MoB4 in Immm, (110) surface, 10.1 Å film / r2SCAN / computed band gap 0.00 eV